DFT results

Compound  Symmetry  Theory  Electron band mass [m_e]
Li3Sm2DySe6  C2/m, no. 12  r²SCAN  0.44